First-principles data

compound  system  theory  remark  highest thermodynamically stable charge state [e]
CdTe  Pb_Cd center  HSE06  a further charge may be stable; a charge may not be stable  2